First-principles data

ordered BaZr$_{0.5}$Ti$_{0.5}$O$_3$ (space group Amm2, no. 38), biaxially strained by +2% in the (100) plane, cell otherwise fixed by rigid-ion Morse (force field) (remark: doubtful) → strain energy 12.97 meV atom⁻¹, average in-plane stress (σ$_{xx}$ + σ$_{yy}$)/2 (tensile > 0) 7.017 GPa